Within HSE06, Sr4TeSeH4 in P2/m (remark: doubtful) is found to have a harmonic average of the effective mass of holes over crystal directions of 0.737 m₀.
orthorhombic Mg<sub>3</sub>ZnS<sub>3</sub>Te in No. 25 was studied in GGA-PBEsol, where its harmonic average of the effective mass of holes over crystal directions equals 0.589 m₀.
Within GGA-PBEsol, LaAlGeO5 in C2/c is found to have a harmonic average of the effective mass of holes over crystal directions of 2.552 m₀.
Within MS0, orthorhombic Ca<sub>2</sub>MgAsSb in No. 36 is found to have a harmonic average of the effective mass of holes over crystal directions of 0.760 m₀.
Within rev-vdW-DF2, an isolated sheet of rhombohedral HfSHBr in No. 160 (1-layer) is found to have a harmonic average of the effective mass of holes over crystal directions of 0.583 m₀.
Within r2SCAN+rVV10, tetragonal Y<sub>4</sub>Cu<sub>4</sub>O<sub>4</sub>SeS<sub>3</sub> in No. 107 is found to have a harmonic average of the effective mass of holes over crystal directions of 0.828 m₀.
Within GGA-PBEsol, CdGa2SiAs4 in I-42m is found to have a harmonic average of the effective mass of holes over crystal directions of 0.067 m₀, a Hill-averaged shear modulus G<sub>H</sub> of 37.65 GPa, a Hill-averaged Young's modulus of 95.36 GPa, a C11 of 104.1 GPa, a C12 of 49.54 GPa and a C13 of 51.61 GPa.
monoclinic AlGaGe<sub>2</sub>O<sub>7</sub> in No. 9 was studied in TPSS (remark: doubtful), where its harmonic average of the effective mass of holes over crystal directions equals 4.565 m₀.
Within LDA, CdSn2I6 in C2/m is found to have a harmonic average of the effective mass of holes over crystal directions of 0.802 m₀.
monoclinic In<sub>2</sub>Se<sub>2</sub>S<sub>3</sub> in No. 12 was studied in MS-PBEl, where its harmonic average of the effective mass of holes over crystal directions equals 0.380 m₀.
A sheet of W2Mo3S9Se in Cm (2 layers) was studied in rVV10, where its harmonic average of the effective mass of holes over crystal directions equals 1.000 m₀.
Within r²SCAN, orthorhombic Y<sub>2</sub>BiSbO<sub>8</sub> in No. 65 is found to have a harmonic average of the effective mass of holes over crystal directions of 2.055 m₀.
Within r²SCAN, hexagonal barium strontium sulfide Ba<sub>7</sub>SrS<sub>8</sub> in No. 187 is found to have a harmonic average of the effective mass of holes over crystal directions of 0.526 m₀ and a ΔE<sub>mix</sub> vs. P63/mmc BaS and P63/mmc SrS of 7.504 meV atom⁻¹.
Fr4Mg2SeS3 in Cm was studied in GGA-PBEsol, where its harmonic average of the effective mass of holes over crystal directions equals 1.333 m₀ and its ΔE<sub>mix</sub> vs. Ibam Fr<sub>2</sub>MgS<sub>2</sub> and Ibam Fr<sub>2</sub>MgSe<sub>2</sub> equals 1.403 meV atom⁻¹.
An isolated sheet of monoclinic InGa<sub>5</sub>Te<sub>4</sub>S<sub>2</sub> in No. 8 (3L) was studied in rVV10, where its harmonic average of the effective mass of holes over crystal directions equals 1.267 m₀.
monoclinic Mo<sub>4</sub>S<sub>5</sub>Se<sub>2</sub>Te in No. 6 was studied in rVV10, where its harmonic average of the effective mass of holes over crystal directions equals 0.919 m₀, its Hill-averaged shear modulus G<sub>H</sub> equals 30.07 GPa, its Hill-averaged Young's modulus equals 75.23 GPa and its ν (Hill average) equals 0.251.